{"formula": "K₂MoO₃S", "sg": "C2/m", "xc": "r2SCAN", "V_zz(Mo) [×10²¹ V/m²]": 3.29, "EFG asymmetry (Mo)": 0.05, "absolute value of eQV_zz/h at the molybdenum nucleus [MHz]": 1.75, "highest NQR transition frequency for Mo [MHz]": 0.524, "V_zz(S) [×10²¹ V/m²]": 4.75, "EFG asymmetry (S)": 0.14}
{"formula": "La₂In₃Ge₂ (lanthanum indium germanide)", "sg": "C2/m", "xc": "r2SCAN", "V_zz(La) [×10²¹ V/m²]": 3.02, "EFG asymmetry (La)": 0.17, "absolute value of eQV_zz/h at the lanthanum nucleus [MHz]": 15.0, "highest NQR transition frequency for La [MHz]": 3.21, "V_zz(Ge) [×10²¹ V/m²]": 6.65, "EFG asymmetry (Ge)": 0.70}
{"formula": "Fr2KLaF6", "sg": "Fm-3m", "xc": "r2SCAN", "V_zz(Fr) [×10²¹ V/m²]": 0.00, "V_zz(K) [×10²¹ V/m²]": 0.00, "V_zz(La) [×10²¹ V/m²]": 0.00, "V_zz(F) [×10²¹ V/m²]": -1.02, "EFG asymmetry (F)": 0.00}
{"formula": "LuNb₆Cl₁₈ (lutetium niobium chloride)", "sg": "R-3", "xc": "r2SCAN+rVV10", "V_zz(Lu) [×10²¹ V/m²]": -1.53, "EFG asymmetry (Lu)": 0.00, "absolute value of eQV_zz/h at the lutetium nucleus [MHz]": 129, "highest NQR transition frequency for Lu [MHz]": 27.6, "V_zz(Nb) [×10²¹ V/m²]": -6.83, "EFG asymmetry (Nb)": 0.02}
{"formula": "Sc₄MgAgIn₂ intermetallic", "sg": "R-3m", "xc": "r2SCAN", "V_zz(Mg) [×10²¹ V/m²]": -0.35, "EFG asymmetry (Mg)": 0.00, "absolute value of eQV_zz/h at the magnesium nucleus [MHz]": 1.69, "highest NQR transition frequency for Mg [MHz]": 0.507, "V_zz(Ag) [×10²¹ V/m²]": 2.73, "EFG asymmetry (Ag)": 0.00}
{"formula": "Ti₃PdN (titanium palladium nitride)", "sg": "Imma", "xc": "r2SCAN", "V_zz(N) [×10²¹ V/m²]": -0.18, "EFG asymmetry (N)": 0.62, "absolute value of eQV_zz/h at the nitrogen nucleus [MHz]": 0.088, "highest NQR transition frequency for N [MHz]": 0.080}
{"formula": "SrUCl₆ (strontium uranium chloride)", "sg": "R-3", "xc": "r2SCAN+U", "V_zz(Sr) [×10²¹ V/m²]": -0.36, "EFG asymmetry (Sr)": 0.00, "absolute value of eQV_zz/h at the strontium nucleus [MHz]": 2.67, "highest NQR transition frequency for Sr [MHz]": 0.445, "V_zz(Cl) [×10²¹ V/m²]": 5.32, "EFG asymmetry (Cl)": 0.28}
{"formula": "CsNaGa₂Cl₈ (cesium sodium gallium chloride)", "sg": "R-3", "xc": "r2SCAN+rVV10", "V_zz(Cs) [×10²¹ V/m²]": -0.92, "EFG asymmetry (Cs)": 0.00, "absolute value of eQV_zz/h at the cesium nucleus [MHz]": 0.076, "highest NQR transition frequency for Cs [MHz]": 0.016, "V_zz(Na) [×10²¹ V/m²]": -0.056, "EFG asymmetry (Na)": 0.00}
{"formula": "La₁₂Ir₆Sn intermetallic", "sg": "Im-3", "xc": "r2SCAN", "V_zz(La) [×10²¹ V/m²]": -8.22, "EFG asymmetry (La)": 0.85, "absolute value of eQV_zz/h at the lanthanum nucleus [MHz]": 41.0, "highest NQR transition frequency for La [MHz]": 8.10, "V_zz(Sn) [×10²¹ V/m²]": 0.00}
{"formula": "Sc₃AuC (scandium gold carbide)", "sg": "I4/mcm", "xc": "r2SCAN", "V_zz(C) [×10²¹ V/m²]": -0.01}
{"formula": "Al(IO₃)₃", "sg": "P6₃", "xc": "r2SCAN", "V_zz(Al) [×10²¹ V/m²]": 0.078, "EFG asymmetry (Al)": 0.00, "absolute value of eQV_zz/h at the aluminum nucleus [MHz]": 0.276, "highest NQR transition frequency for Al [MHz]": 0.083, "V_zz(I) [×10²¹ V/m²]": -56.4, "EFG asymmetry (I)": 0.25}
{"formula": "DyAg(C₂O₄)(SO₄)·H₂O", "sg": "C2/m", "xc": "r2SCAN+rVV10", "V_zz(Ag) [×10²¹ V/m²]": 9.43, "EFG asymmetry (Ag)": 0.75, "V_zz(S) [×10²¹ V/m²]": -1.60, "EFG asymmetry (S)": 0.15, "absolute value of eQV_zz/h at the sulfur nucleus [MHz]": 2.68, "highest NQR transition frequency for S [MHz]": 1.35}
{"formula": "C26H16F8P2", "sg": "P-1", "xc": "r2SCAN+rVV10", "V_zz(P) [×10²¹ V/m²]": -14.0, "EFG asymmetry (P)": 0.19}
{"formula": "Pb2TiO4", "sg": "Pnma", "xc": "r2SCAN", "V_zz(Ti) [×10²¹ V/m²]": -5.16, "EFG asymmetry (Ti)": 0.29, "absolute value of eQV_zz/h at the titanium nucleus [MHz]": 30.8, "highest NQR transition frequency for Ti [MHz]": 6.54}
{"formula": "K₂TlInI₄ (potassium thallium indium iodide)", "sg": "P2/m", "xc": "r2SCAN+rVV10", "V_zz(Tl) [×10²¹ V/m²]": -0.191, "EFG asymmetry (Tl)": 0.19, "V_zz(In) [×10²¹ V/m²]": -0.075, "EFG asymmetry (In)": 0.41, "absolute value of eQV_zz/h at the indium nucleus [MHz]": 1.41, "highest NQR transition frequency for In [MHz]": 0.231}
{"formula": "Ba₂MnScSe₅ (barium manganese scandium selenide)", "sg": "Cmc2₁", "xc": "r2SCAN+rVV10", "V_zz(Mn) [×10²¹ V/m²]": 1.08, "EFG asymmetry (Mn)": 0.37, "absolute value of eQV_zz/h at the manganese nucleus [MHz]": 8.59, "highest NQR transition frequency for Mn [MHz]": 2.51, "V_zz(Sc) [×10²¹ V/m²]": 1.43, "EFG asymmetry (Sc)": 0.77}